Calculated properties

[HSE06 with spin-orbit coupling] Ag1 Ga1 Hg2 Se4 (I-42m): HSE06 band gap including spin–orbit coupling = 0.51 eV, signed inversion gap at the HSE06 level (positive if normal, negative if inverted) = 0.51 eV